Formula	Space group	Method	Elastic shear modulus [GPa]	Elastic modulus [GPa]
Ge2Na2S5	Cmcm	r2SCAN+rVV10	8	21